In experiments on unstrained WC (P-6m2), the density is 15.77 g/cm³ (X-ray). In experiments on unstrained WC (hexagonal, P-6m2), a = 2.9, c = 2.8 Å. hexagonal tungsten monocarbide (No. 187) ((10-10) plane strained biaxially by +2.25%) was studied in PBEsol, where its length of lattice vector c equals 2.892 Å, its crystallographic density Dx equals 15.31 g cm⁻³, its average nearest-neighbour interatomic distance equals 2.203 Å, its min. C–1NN distance equals 2.203 Å, its maximum distance from C to its first-shell neighbors equals 2.225 Å and its (10-10) out-of-plane strain equals -1.261 %.
Experiment gives BN (P-6m2) a = 2.504, c = 6.661 Å (α, hexagonal). hexagonal boron nitride (BN) (No. 187) was studied in rev-vdW-DF2 (remark: doubtful), where its length of lattice vector c equals 6.522 Å.